Computed values

At the r2SCAN+U level, BaBi2CoO2(PO4)2 [P21/c] shows a theoretical smallest valence-to-conduction band separation at the same k-point of 3.38 eV and a theoretical band gap including spin-orbit coupling of 2.86 eV.

According to r2SCAN+U, Cu1 Ni1 O4 Sn1 [Imma, No. 74] has a theoretical smallest valence-to-conduction band separation at the same k-point of 0.09 eV and a theoretical band gap including spin-orbit coupling of 0.06 eV.

According to HSE06 hybrid DFT, barium gallate [Ama2, No. 40] has a theoretical smallest valence-to-conduction band separation at the same k-point of 4.81 eV and a theoretical band gap including spin-orbit coupling of 4.80 eV.

According to HSE06 hybrid DFT, C₂H₆P₂S₆ [P2₁/c, No. 14] has a theoretical smallest valence-to-conduction band separation at the same k-point of 3.01 eV and a theoretical band gap including spin-orbit coupling of 2.99 eV.